[DD-PBE0 on HSE06 geometries] GaN, Mn_Ga center, charge 0, spin 2, about C3v symmetry, nucleus: Mn with 4 N at 1.91 to 2.01 Å, part of the defect and with the most spin (remark: transition-metal guests' couplings missed their lab check; the orbital term is left out, and may be large): isotropic part of the manganese-55 hyperfine interaction = -97.7 MHz, dipolar part T of the ⁵⁵Mn hyperfine interaction (A∥ = a_iso + 2T) = -30.6 MHz
[PBEsol on HSE06 geometries] ZnO, Mn_Zn center, charge +1, spin 2, about Cs symmetry, nucleus: Mn with 4 O at 1.88 to 1.94 Å, part of the defect and with the most spin (remark: transition-metal guests' couplings missed their lab check; the orbital term is left out, and may be large): isotropic part of the manganese-55 hyperfine interaction = -105 MHz, dipolar part T of the ⁵⁵Mn hyperfine interaction (A∥ = a_iso + 2T) = 21.6 MHz